{"formula": "scheelite-type calcium selenate", "case": "substitutional S impurity at the O site (SO)", "xc": "r2SCAN with HSE06 band edges", "unpaired electrons (charge +4)": 0.00, "unpaired electrons (charge +3)": 1, "unpaired electrons (charge +2)": 0.00, "unpaired electrons (charge +1)": 1, "unpaired electrons (charge 0)": 0.00}
{"formula": "3C-silicon carbide", "case": "complex of a substitutional Al impurity at the Si site and a C antisite on the Si site (AlSi–CSi)", "xc": "HSE", "remark": "Al_Si(0) may not be converged", "binding energy (positive if they attract) (Al_Si(0) + C_Si(0) + h⁺ → Al_Si–C_Si(+1)) [eV]": 0.25, "binding energy (positive if they attract) (Al_Si(0) + C_Si(0) → Al_Si–C_Si(0)) [eV]": 0.22}
{"formula": "CaIrF6", "sg": "No. 12", "xc": "r2SCAN+rVV10", "nearest neighbours (Ir–F) [Å]": 1.91, "nearest neighbours (Ca–F) [Å]": 2.23}
{"formula": "(100) Hg2ZnS3 surface", "sg": "No. 36", "case": "terminated by HgS over ZnS", "xc": "r²SCAN", "surface energy [J/m2]": 0.24}
{"formula": "Ti7TaC8", "sg": "No. 225", "case": "neutral vacancy on the C sublattice (VC), C-rich growth conditions, 8c site at fractional coordinates (0.25, 0.25, 0.25)", "xc": "r²SCAN", "unrelaxed formation energy [eV]": 1.55, "change of net moment [μB]": 0.0}
{"formula": "(10-11) HfNb2C3 surface", "sg": "No. 164", "case": "terminated by Hf over C", "xc": "r²SCAN", "work function [eV]": 3.36}
{"formula": "β-brass (CuZn)", "case": "isolated Te solute atom", "xc": "r²SCAN", "remark": "it replaces Zn", "heat of solution at saturation [eV]": 2.80, "change of volume [Å³ per solute atom]": 13.9}
{"formula": "CuAu-I ordered InGaAs2", "sg": "P-4m2", "case": "C on As's site next to interstitial H, an ordered alloy", "xc": "HSE", "remark": "shallow levels aren't counted", "only stable charge [e]": 0}
{"formula": "(100) BaSnGeO5 surface", "sg": "No. 15", "case": "terminated by O over O and BaSnGeO, from the bulk band edges", "xc": "r²SCAN", "electron affinity [eV]": 3.66}
{"formula": "Ba2InTaO6", "sg": "Fm-3m", "case": "F on O's site, in the growth that favours it most", "xc": "r2SCAN with HSE06 band edges", "remark": "further charges may be stable", "formation energy with Fermi level at valence band top (charge +1) [eV]": -2.51, "formation energy with Fermi level at valence band top (charge 0) [eV]": 2.31}
{"formula": "(110) K2NaInSb2 surface", "sg": "No. 64", "case": "terminated by K over Sb and In", "xc": "r2SCAN+rVV10", "outer atoms move out from slab middle (K) [Å]": -0.05}
{"formula": "(11-1) palladium(II) sulfate surface", "sg": "No. 15", "case": "terminated by O over SO", "xc": "r²SCAN", "outer atoms move out from slab middle (O) [Å]": -0.64}